Computed values

HSE predicts that polar orthorhombic (Pca21) Hf0.75Zr0.25O2 with Ba on 3.12% of the cation sites and compensating vacancies on 1.56% of the O sites (stress-free, one quasi-random Hf23Zr8BaO63 cell) has a mean strain-clamped static permittivity, electronic plus ionic of 22.2, an ε_11^S (static, a = long axis) of 19.7, a clamped static relative permittivity along b of 23.2 and a static dielectric constant along the polar c axis at fixed strain of 23.5.
GGA-PBEsol gives polar orthorhombic (Pca21) HfO2 with La on 6.25% of the cation sites and Nb on 6.25% of the cation sites (stress-free, one quasi-random Hf28La2Nb2O64 cell) a mean strain-clamped static permittivity, electronic plus ionic of 24.8, an ε_11^S (static, a = long axis) of 21.9, a clamped static relative permittivity along b of 27.7 and a static dielectric constant along the polar c axis at fixed strain of 25.0.